Simulation summary

r2SCAN run on LaNiIr2Al4 in R-3m finished: width of the hyperbolic frequency range = 0.00 eV, average imaginary part of the interband relative permittivity (800–2500 nm) = 39
r²SCAN+rVV10 run on Ga2SnBi2 in P4/mbm finished: width of the hyperbolic frequency range = 0.00 eV, average imaginary part of the interband relative permittivity (800–2500 nm) = 84
r2SCAN run on SrRh2GaSi in P4/nmm, #129 finished: width of the hyperbolic frequency range = 0.00 eV, average imaginary part of the interband relative permittivity (800–2500 nm) = 40
r2SCAN run on Sc5Al2Sn in I4/mcm, #140 finished: width of the hyperbolic frequency range = 0.00 eV, average imaginary part of the interband relative permittivity (800–2500 nm) = 38
r2SCAN run on Mg3Ag3Au2 in Pmmm, #47 finished: width of the hyperbolic frequency range = 0.00 eV, average imaginary part of the interband relative permittivity (800–2500 nm) = 35
r2SCAN run on Sr4RhZn3 in Pmm2, #25 finished: width of the hyperbolic frequency range = 0.00 eV, average imaginary part of the interband relative permittivity (800–2500 nm) = 30
r2SCAN run on MgIn9Ga2 in P4/mmm, #123 finished: width of the hyperbolic frequency range = 0.00 eV, average imaginary part of the interband relative permittivity (800–2500 nm) = 87
r²SCAN+rVV10 run on NiSnTe4 in P2/m, #10 finished: width of the hyperbolic frequency range = 0.00 eV, average imaginary part of the interband relative permittivity (800–2500 nm) = 42